Calculated properties

| Formula | Space group | Functional | Result |
|---|---|---|---|
| KGeCl$_3$ | R$\bar{3}$, no. 148 | r2SCAN+rVV10 | net magnetic moment μ 0.00 Bohr magnetons per atom |
| ordered Na$_{0.25}$Li$_{0.75}$F | R$\bar{3}$m, no. 166 | DFT (r2SCAN) | atomic volume 8.9 Å^3/atom |